DFT results

When C2O4Pb (space group P-1) is calculated with rev-vdW-DF2, the unit cell dimension a is 5.536 Å, the lattice constant b is 5.669 Å, the c is 6.841 Å, the ρ is 5.319 g/cc, the mean nearest-neighbour (NN) spacing is 1.440 Å and the minimum first-shell coordination distance d_min of C is 1.259 Å. When PtNiGe2 (space group P21/m) (+1% biaxial strain in the (001) plane) is calculated with PBE, the unit cell dimension a is 5.575 Å, the lattice constant b is 3.679 Å, the c is 6.040 Å, the ρ is 10.70 g/cc, the mean nearest-neighbour (NN) spacing is 2.427 Å and the minimum first-shell coordination distance d_min of Ge is 2.362 Å. When SnGe (space group Imm2) is calculated with r2SCAN, the unit cell dimension a is 4.324 Å, the lattice constant b is 4.338 Å, the c is 30.78 Å, the ρ is 5.503 g/cc, the mean nearest-neighbour (NN) spacing is 2.622 Å and the minimum first-shell coordination distance d_min of Ge is 2.544 Å. When Al2AsP (space group R3m) (-1.2% biaxial strain parallel to (0001)) is calculated with PBEsol, the unit cell dimension a is 3.894 Å, the c is 19.45 Å, the ρ is 3.118 g/cc, the mean nearest-neighbour (NN) spacing is 2.383 Å, the minimum first-shell coordination distance d_min of P is 2.369 Å and the first-shell P bond distance (max.) is 2.377 Å. When LiCr4Mn3O12 (space group Im-3) is calculated with PBE+U, the unit cell dimension a is 7.414 Å. When InLiO (space group P4/mmm) (+0.8% biaxial strain parallel to (110)) is calculated with LDA, the unit cell dimension a is 2.931 Å, the c is 4.458 Å, the ρ is 5.975 g/cc, the mean nearest-neighbour (NN) spacing is 2.113 Å, the minimum first-shell coordination distance d_min of Li is 2.055 Å and the first-shell Li bond distance (max.) is 2.089 Å. When HgSeTeZn (space group R3m) is calculated with PBE, the unit cell dimension a is 4.374 Å, the c is 21.73 Å, the ρ is 6.540 g/cc and the mean nearest-neighbour (NN) spacing is 2.643 Å. We ran PBEsol on SeSn2Te (space group R-3m) and found that its unit cell dimension a is 4.325 Å, its c is 21.08 Å, its ρ is 6.476 g/cc and its mean nearest-neighbour (NN) spacing is 3.020 Å. We ran r2SCAN on Hf4N5Zr (space group I4/m) (+1.6% biaxial strain parallel to (001)) and found that its unit cell dimension a is 7.271 Å, its c is 4.501 Å, its ρ is 12.21 g/cc, its mean nearest-neighbour (NN) spacing is 2.251 Å, its minimum first-shell coordination distance d_min of N is 2.251 Å and its first-shell N bond distance (max.) is 2.352 Å. We ran PBE on As2GaIn2N (space group Imm2) (+0.8% biaxial strain parallel to (010)) and found that its unit cell dimension a is 3.953 Å, its lattice constant b is 12.17 Å, its c is 5.654 Å, its ρ is 5.656 g/cc, its mean nearest-neighbour (NN) spacing is 2.298 Å and its minimum first-shell coordination distance d_min of In is 2.202 Å. We ran PBE on Mg2N4SiSn (space group I-4) (uniaxial strain ε = +0.8% along [001]) and found that its unit cell dimension a is 4.728 Å, its c is 8.959 Å, its ρ is 4.170 g/cc, its mean nearest-neighbour (NN) spacing is 1.899 Å, its minimum first-shell coordination distance d_min of Mg is 2.091 Å and its first-shell Mg bond distance (max.) is 2.132 Å. We ran PBEsol on AsCu2Mn2Sb (space group P4mm) (uniaxial strain ε = -2.4% along [001]) (remark: not the ground state) and found that its unit cell dimension a is 3.846 Å, its c is 6.170 Å, its ρ is 7.891 g/cc, its mean nearest-neighbour (NN) spacing is 2.537 Å, its minimum first-shell coordination distance d_min of Mn is 2.464 Å and its first-shell Mn bond distance (max.) is 2.795 Å. We ran PBE on YFe3 (space group R-3m) (-1.6% biaxial strain in the (0001) plane) and found that its unit cell dimension a is 5.008 Å, its c is 24.52 Å, its ρ is 7.197 g/cc, its mean nearest-neighbour (NN) spacing is 2.568 Å, its minimum first-shell coordination distance d_min of Fe is 2.445 Å and its first-shell Fe bond distance (max.) is 2.544 Å. Experimentally, unstrained YFe3 (PuNi3 type, R-3m) has a = 5.133, c = 24.6 Å. We ran PBEsol on CoNiPt (space group P3m1) and found that its unit cell dimension a is 2.618 Å, its c is 6.212 Å, its ρ is 14.08 g/cc and its mean nearest-neighbour (NN) spacing is 2.482 Å. When AlB3N4 (space group P-43m) (+3% uniaxial strain along [111]) is calculated with PBE, the unit cell dimension a is 3.868 Å, the ρ is 3.315 g/cc, the mean nearest-neighbour (NN) spacing is 1.643 Å, the minimum first-shell coordination distance d_min of Al is 1.792 Å, the first-shell Al bond distance (max.) is 1.813 Å and the mean transverse normal strain is -0.408 %. We ran PBEsol on BiNa2SbSc (space group P4/nmm) (+2.4% biaxial strain parallel to (001)) and found that its unit cell dimension a is 4.333 Å, its c is 16.69 Å, its ρ is 4.469 g/cc, its mean nearest-neighbour (NN) spacing is 3.095 Å, its minimum first-shell coordination distance d_min of Bi is 3.074 Å and its first-shell Bi bond distance (max.) is 3.482 Å. When CdO3Sn (space group Cm) (+2% biaxial strain parallel to (100)) is calculated with PBE, the unit cell dimension a is 13.42 Å, the lattice constant b is 3.337 Å, the c is 6.912 Å, the ρ is 6.810 g/cc, the mean nearest-neighbour (NN) spacing is 2.130 Å and the minimum first-shell coordination distance d_min of Cd is 2.251 Å. Experiment gives unstrained CdO3Sn (perovskite type, Pnma) a density of 7.615 g/cm³ (X-ray cell volume). When MoN2W (space group Imm2) (+3.6% biaxial strain parallel to (001)) is calculated with PBE, the unit cell dimension a is 2.974 Å, the lattice constant b is 5.957 Å, the c is 4.862 Å, the ρ is 11.87 g/cc, the mean nearest-neighbour (NN) spacing is 2.189 Å and the minimum first-shell coordination distance d_min of W is 2.224 Å. We ran PBE on MgSe2Zn (space group P4/mmm) and found that its unit cell dimension a is 3.848 Å, its c is 5.446 Å, its ρ is 5.099 g/cc, its mean nearest-neighbour (NN) spacing is 2.721 Å, its minimum first-shell coordination distance d_min of Zn is 2.721 Å and its first-shell Zn bond distance (max.) is 2.723 Å. We ran PBE on YIn2N3 (space group Immm) and found that its unit cell dimension a is 3.376 Å, its lattice constant b is 4.848 Å, its c is 9.935 Å, its ρ is 7.364 g/cc, its mean nearest-neighbour (NN) spacing is 2.346 Å and its minimum first-shell coordination distance d_min of N is 2.327 Å. We ran PBEsol on Hf3Ti2N5 (space group R-3m) and found that its unit cell dimension a is 3.115 Å, its c is 37.72 Å, its ρ is 11.02 g/cc, its mean nearest-neighbour (NN) spacing is 2.181 Å, its minimum first-shell coordination distance d_min of N is 2.154 Å and its first-shell N bond distance (max.) is 2.240 Å. When BaLaMnO4 (space group Aem2) is calculated with PBE+U, the unit cell dimension a is 5.632 Å, the lattice constant b is 5.592 Å and the c is 13.19 Å. When beta-Zr (space group Im-3m) (at 0.5 GPa) is calculated with r2SCAN, the unit cell dimension a is 3.573 Å, the ρ is 6.642 g/cc, the mean nearest-neighbour (NN) spacing is 3.094 Å, the minimum first-shell coordination distance d_min of Zr is 3.094 Å, the first-shell Zr bond distance (max.) is 3.094 Å and the (V − V0)/V0 is -0.555 %. Measurements on Zr (β, bcc, Im-3m) at ambient pressure find a density of 6.47 g/cm³ (high-temperature phase, actual measurement temperature unclear). Measurements on Zr (β, cI2, Im-3m) at ambient pressure find a = 3.609 Å. When W4SSe7 (space group P3m1) is calculated with PBE+D3(BJ), the unit cell dimension a is 3.261 Å, the c is 25.39 Å, the ρ is 9.377 g/cc, the mean nearest-neighbour (NN) spacing is 2.513 Å, the minimum first-shell coordination distance d_min of S is 2.423 Å and the first-shell S bond distance (max.) is 2.423 Å. We ran PBEsol on S2SeSn3 (space group Immm) (-3% biaxial strain parallel to (100)) and found that its unit cell dimension a is 4.207 Å, its lattice constant b is 5.640 Å, its c is 11.93 Å, its ρ is 5.855 g/cc, its mean nearest-neighbour (NN) spacing is 2.821 Å and its minimum first-shell coordination distance d_min of S is 2.822 Å. When Hf2O8TiZr (space group R3m) (at 2 GPa) is calculated with r2SCAN, the unit cell dimension a is 3.546 Å, the c is 34.27 Å, the ρ is 8.329 g/cc, the mean nearest-neighbour (NN) spacing is 2.126 Å, the minimum first-shell coordination distance d_min of O is 2.014 Å and the first-shell O bond distance (max.) is 2.489 Å. We ran PBE on Ge3Sn2 (space group R-3m) (-0.8% biaxial strain parallel to (0001)) and found that its unit cell dimension a is 4.299 Å, its c is 53.28 Å, its ρ is 5.319 g/cc, its mean nearest-neighbour (NN) spacing is 2.592 Å, its minimum first-shell coordination distance d_min of Sn is 2.654 Å and its first-shell Sn bond distance (max.) is 2.878 Å. We ran PBE+D3(BJ) on InLiO2 (space group P4/nmm) (+0.75% biaxial strain parallel to (001)) and found that its unit cell dimension a is 3.349 Å, its c is 8.325 Å, its ρ is 5.470 g/cc, its mean nearest-neighbour (NN) spacing is 1.986 Å, its minimum first-shell coordination distance d_min of In is 1.974 Å and its first-shell In bond distance (max.) is 2.400 Å. We ran PBE on Li3CuB4C4 (space group P2/m) and found that its unit cell dimension a is 4.769 Å, its lattice constant b is 2.765 Å, its c is 7.465 Å, its ρ is 3.016 g/cc, its mean nearest-neighbour (NN) spacing is 1.802 Å and its β (conventional cell) is 100.7 deg. We ran r2SCAN on HfN3TiZr (space group Imm2) (uniaxial strain ε = +0.8% along [100]) and found that its unit cell dimension a is 3.185 Å, its lattice constant b is 4.462 Å, its c is 9.445 Å, its ρ is 8.897 g/cc, its mean nearest-neighbour (NN) spacing is 2.211 Å and its minimum first-shell coordination distance d_min of Zr is 2.231 Å. When B2CuNaTe4 (space group I422) (at 8 GPa) is calculated with PBEsol, the unit cell dimension a is 7.168 Å, the c is 5.813 Å, the ρ is 6.879 g/cc, the mean nearest-neighbour (NN) spacing is 2.412 Å, the minimum first-shell coordination distance d_min of Te is 2.248 Å and the first-shell Te bond distance (max.) is 2.248 Å. When AgCuO (space group Cmme) is calculated with PBE, the unit cell dimension a is 6.045 Å, the lattice constant b is 7.533 Å, the c is 4.145 Å, the ρ is 6.595 g/cc, the mean nearest-neighbour (NN) spacing is 1.937 Å and the minimum first-shell coordination distance d_min of Cu is 1.829 Å.